DFT results

crystal & space group & system & method & remark & result \\
\hline
amorphous Ga-Zn mixed oxide with a molar Ga-to-Zn ratio of 1:5 & - & O atom (bonded to 4 Zn at 1.92 to 2.02 Å), undefected host, quenched structure no. 7 & r2SCAN with semicore states & such values missed their lab check; a learned potential made the glass & quadrupole coupling C_Q of ¹⁷O -1.26 MHz \\
clean AlN(10$\bar{1}$0) surface & - & ordered monolayer of the phosphonic acid C4H11O3P (R-PO(OH)2 → RPO3H* + H*, R = butyl, H* on a surface anion), 2-molecule cell, 2.59 molecules/nm² & rev-vdW-DF2 & this kind of calculation missed its lab check; such tilts were far too large; protons moved, so the layer isn't quite the equation's product & mean tilt of the tails from the surface normal 86.5 degrees \\
OH-terminated anatase TiO$_2$(001) (4.7 terminal OH nm⁻²) & - & C atom (in C10H31N5Ta; bonded to 3 H and N; one of 10 alike) of reacted Ta(NMe2)5 (turned into C10H31N5Ta (with H from the slab, on O)), surface coverage 0.78 nm⁻² & r2SCAN ΔSCF on r2SCAN+rVV10 geometries & its lab check passed, but had no case like this; the real surface's full reconstruction is left out; other products may be lower & core-level C 1s binding energy (from the vacuum level of the adsorbate-free surface, calibrated to one measured line) 290.66 eV \\
SiF$_2$N(CH$_3$)$_2$* dissociating to N(CH$_3$)$_2$* + SiF$_2$* on Mo/Si-terminated tetragonal MoSi$_2$ (110) & - & - & rev-vdW-DF2 & - & N-Si distance in the transition state (breaking bond) 2.71 Å; magnitude of the transition state's imaginary frequency (rigid slab) 275 cm-1; net Bader charge on the adsorbate in the transition state -0.52 e; zero-point correction to the forward barrier -0.05 eV \\
reactant complex of the gas-phase ligand exchange TaH3Cp2 + Al(CH3)3 → TaH3(CH3)Cp + Al(CH3)2Cp & - & spin singlet & ωB97X-D3(BJ) & - & entropy at 298 K and 1 bar relative to the separated reactants -176.1 J/(mol K); Ta-Al distance (additional bond between the two reactants) 3.44 Å; Ta-Al Mayer bond order (additional bond between the two reactants) 0.20; H-Al distance (additional bond between the two reactants) 1.79 Å; H-Al Mayer bond order (additional bond between the two reactants) 0.24; total Hirshfeld charge on the first reactant's atoms 0.30 e \\
bixbyite In$_2$O$_3$ & Ia$\bar{3}$, no. 206 & Re-for-In substitution (Re$_{In}$), In site with 6 O ligands, mean bond length 2.18 Å, net spin moment 2 μB when the charge is +2 and 3 μB when it is +1, metastable geometry at charge +2 & HSE06 hybrid DFT & the host also self-traps holes; such energies were too low in their lab check & vertical emission energy if radiative (hole capture at charge +1) 0.90 eV \\
bilayer of α-In2Se3-type Al2Te3 (fourfold side down) on α-In2Se3-type Al2Te3 (fourfold side up) in AcBbA CbBaC stacking & - & anion positions in capital letters, lowest atomic plane first & HSE06 on r2SCAN+rVV10 geometries & not checked against measurements & valence band maximum relative to the vacuum above (at 0.30 of the way from Γ to M) -6.032 eV; share of the valence band maximum on layer 1 from the bottom 50 %; share of the valence band maximum on layer 2 from the bottom 50 %; conduction band minimum relative to the vacuum above (at 0.91 of the way from Γ to M) -4.686 eV; share of the conduction band minimum on layer 1 from the bottom 50 %; share of the conduction band minimum on layer 2 from the bottom 50 % \\
SiCl$_4$* dissociation to SiCl$_3$* + Cl* on the (112) face of Si-terminated tetragonal WSi$_2$ carrying 9.6 CO per nm² & - & A = 1.24 nm² & rev-vdW-DF2 & the layer has a lower arrangement that the search missed; the barrier may be too high, as the path starts above the reactants' lowest state; the surface itself rearranges; counts from the reactant's rearranged layer; the top may be too high, as its layer is in a higher form than the reactant's; the search may have missed a lower arrangement of the layer; may include a further rebuilding of the surface; the layer is metastable; the barrier may be too low, as DFT didn't follow the whole path & Cl-Si distance in the transition state (breaking bond) 2.84 Å; magnitude of the transition state's imaginary frequency (rigid slab) 49 cm-1; net Bader charge on the adsorbate in the transition state -0.40 e; zero-point correction to the forward barrier -0.04 eV \\
bare Mo(110) & - & band of the C-H stretch of CH3 bonded to Mo and Si (the 2nd highest in wavenumber of 3 such; one mode per cell) at the reacting site after the step SiHMe3 → SiMe3* + H*, 1.1 nm² cell & rev-vdW-DF2 & such values missed their lab check in r2SCAN+rVV10; the product may have lower forms & harmonic wavenumber 2549 cm-1 \\
CN(a) → C(a) + N(a) over the Ni/Si-terminated NiSi(111) facet & - & - & RPBE//rev-vdW-DF2 & not checked against measurements; the surface itself rearranges & reaction energy (each species adsorbed separately) -0.02 eV \\
3C-SiC(001)-2×1 with H on all other surface sites & - & reaction SiH3* + H* → SiH2* + H2(g) (elimination from an adsorbed fragment; the group's H leaves with the other site's H) at the two atoms of one dimer (Si-SiH3 and Si-H), surface supercell of 1.52 nm² & RPBE//r2SCAN+rVV10 & not checked against measurements; the path's product lies well above the lowest & reverse barrier (from the adsorbed products) 0.20 eV \\
(101) face of α-cristobalite SiO$_2$ hydroxylated with 4.9 single Si–OH per square nanometre & - & one impact of a neutral 50 eV Ar atom, incident along the normal, aimed at a point 0.1 Å from the highest Si atom, on a line that passes 0.87 Å from O at the top and 1.68 Å from H 0.1 Å above the top, slab at 0 K, depths below the host's highest atom, negative above it & r2SCAN molecular dynamics & one trajectory, not a mean & gain in potential energy (at 27.4 fs) 16.50 eV; gain in potential energy (at 37 fs) 21.12 eV; gain in potential energy (at 65.1 fs) 27.11 eV; gain in potential energy (at 91.9 fs) 25.84 eV; gain in potential energy (at 133.4 fs) 24.17 eV; gain in potential energy (at 161 fs) 24.06 eV \\
InAl3P4 & P-43m & vanadium (V, which isn't a vacancy) on Al's site, an ordered alloy, with the pure elements as reservoirs & rev-vdW-DF2 with HSE06 band edges & not checked against measurements & formation energy with Fermi level in mid gap 1.66 eV; most stable charge with Fermi level in mid gap 0.00 e \\
clean Ta(110) & - & C atom (in C6H18HfN3; bonded to 3 H and N; C-N 1.44 Å) of the adsorbed product of the step Hf(NMe2)4 → Hf(NMe2)3* + NMe2*, surface coverage 0.81 nm⁻² & RPBE ΔSCF on r2SCAN+rVV10 geometries & its lab check passed, but had no case like this; the product may have lower forms; the hole is probably overscreened in this small cell; a charge-transfer final state, so the main line may lie higher & core-level C 1s binding energy (from the Fermi level, calibrated to one measured line) 285.76 eV \\
otherwise H-covered Si(110) & - & band of the bend of SiH bonded to three Si (6 modes per cell) at the reacting site after the step AsH3(g) → AsH2* + H* (at two bonded surface atoms (bare Si and bare Si)), 1.3 nm² cell & r2SCAN+rVV10 & not checked against measurements; the product may have lower forms & infrared intensity (per cell, field normal to the surface) 4.2 km/mol \\
gas-phase reaction Hf(CH3O)(MeCp)2(CH3) + Si(O)(OSiH3)2 → Hf(OSi(OSiH3)2(cyclo[C(CH3)CHCHCHCH]))(CH3O)(MeCp)(CH3) & - & second reactant: a molecular model of a silanone, which is an Si=O; surface modeled: silica & ωB97X-D3(BJ) & - & reaction entropy at 298 K and 1 bar -184.0 J/(mol K); zero-point contribution to the reaction enthalpy 1.4 kJ/mol \\
InP & - & Nb-for-In substitution (Nb$_{In}$), lowest-energy configuration for each charge state & r2SCAN meta-GGA & - & isotropic principal value of the elastic dipole (positive if it expands the crystal) (charge 0) -1.6 eV \\
amorphous In-Ga-Zn oxide (In:Ga:Zn = 1:1:4) & - & nearest metal to an H on metal at interstitial H (charge -1) & HSE06 ΔSCF on r2SCAN geometries & not checked against measurements; a learned potential made the glass; without the cell's charged background, about 0.2 eV higher per unit of positive charge; some sites include a lasting rearrangement of the glass; most sites probably have a lower form & core-level Zn 2p binding-energy shift (relative to its element's mean in the defect-free film, mean over the 14 sites where it's bonded to 3 O and 1 H) 0.13 eV; core-level Zn 2p binding-energy shift (relative to its element's mean in the defect-free film, mean over the 3 sites where it's bonded to 4 O and 1 H) 0.00 eV \\
amorphous multicomponent oxide with In, Ga and Zn cations in a mole ratio of 1:4:1 & - & O atom (bonded to 1 In and 2 Ga; to 2 In and 2 Ga without the defect; 2.36 Å from the defect) at interstitial H (charge -1; as a hydroxyl; nearest metals Ga at 2.5 Å, Zn at 2.7 Å, In at 2.7 Å, Ga at 3.0 Å and In at 3.0 Å) & r2SCAN meta-GGA & such values missed their lab check; a learned potential made the glass; it may ionize in a larger cell; metals trap two of the electrons, and in HSE06 such forms are almost never as stable as charge +1; includes a lasting rearrangement of the glass & quadrupole coupling C_Q of ¹⁷O 4.93 MHz; field-gradient asymmetry η 0.70 \\
a single Hf adatom on monolayer 1T-HfS2 & - & - & transition-state theory on PBEsol with r2SCAN+rVV10's prefactor & the same calculation in r2SCAN+rVV10 missed its lab check on barriers & rate per path of hopping in the easiest direction (25 °C) 0.0037 s⁻¹; rate per path of hopping in the easiest direction (100 °C) 3.8 s⁻¹; rate per path of hopping in the easiest direction (250 °C) 10000 s⁻¹; rate per path of hopping in the easiest direction (400 °C) 840000 s⁻¹ \\
θ-Al2O3 & C2/m & F on O's site, on the O site with 3 Al neighbours at a mean 1.79 Å, net spin 0 μB at charge +1 and 1 μB at charge 0, in a metastable form at charge +1 & r2SCAN meta-GGA & one charge is never the lowest (negative U); such barriers missed their lab check, and real ones can be far lower & classical capture barrier from the configuration-coordinate curves (hole capture at charge 0) 0.78 eV \\
monoclinic HfO$_2$ & - & La–W complex (La$_{Hf}$–W$_{Hf}$), charge +2, spin 1/2, about C1 symmetry, nucleus: Hf with 7 O at 2.01 to 2.24 Å, 2.22 Å from the atom with the most spin & HSE06 hybrid DFT & the isotropic part lacks core polarization & principal ¹⁷⁷Hf hyperfine value (smallest in size) -7.95 MHz; principal ¹⁷⁷Hf hyperfine value (middle in size) -8.13 MHz; principal ¹⁷⁷Hf hyperfine value (largest in size) -9.34 MHz \\
monoclinic (P21/c) Hf0.5Zr0.5O2 with Sr on 6.25% of the cation sites and Ta on 12.5% of the cation sites & - & stress-free, one quasi-random Hf13Zr13Ta4Sr2O64 cell & r2SCAN+rVV10 & not checked against measurements & energy relative to the polar Pca21 phase -48.5 meV per formula unit \\
CH$_2$C(a) → CH$_2$(a) + C(a), RuAl(110), Al/Ru termination & - & - & harmonic transition-state theory on RPBE//rev-vdW-DF2 & - & log10 of the forward rate constant in s⁻¹ (200 °C) -5.6; log10 of the forward rate constant in s⁻¹ (300 °C) -2.4; log10 of the forward rate constant in s⁻¹ (400 °C) -0.1; log10 of the backward rate constant in s⁻¹ (300 °C, per site at unit coverages) -0.9 \\